At the r2SCAN+rVV10 level, orthorhombic KSb (space group P212121, No. 19) shows an average net Bader charge per K atom of 0.76 e and an average net Bader charge per Sb atom of -0.76 e.
According to DFT (r2SCAN), beta-Li3N has an electron effective mass in the ab plane of 0.44 m₀ and an electron effective mass m_e* along the c direction of 0.28 m₀.
At the DFT (r2SCAN) level, orthorhombic Ti4Sb2P (space group Pbam, No. 55) shows a P 3p electron count per atom (filled states) of 3.8 and an occupied P 3p band center relative to the Fermi level of -4.03 eV.
According to r2SCAN+U, rhombohedral NaBa3FeO6 (space group R-3c, No. 167) has a closest Fe–O contact distance of 1.91 angstrom, a closest Na–O contact distance of 2.38 angstrom and a closest Ba–O contact distance of 2.69 angstrom.